Simulation summary

At the r²SCAN, for the best-conducting or the mean polarisation level, C15b Cu5Zr shows a lowest plasmon excitation energy (polarization-averaged or polarized along the best-conducting direction) of 9.95 eV.

According to G0W0 with spin-orbit coupling, AlCsSbI7 (P3m1, No. 156) has a computed band gap E_g of 2.86 eV.